Calculated properties

According to LAK on r2SCAN geometries, an O atom (bonded to 2 In, 1 Ga and 1 Zn; 2.98 Å from the defect) at an O vacancy (charge 0; the missing O was bonded to 2 Ga and 1 Zn; nearest metals Ga at 1.6 Å, Zn at 1.6 Å, Ga at 1.7 Å, Zn at 3.1 Å and In at 3.3 Å) in amorphous InGaZnO4 (remark: such values missed their lab check; a learned potential made the glass) has a C_Q (e²qQ/h) of ¹⁷O of 2.08 MHz.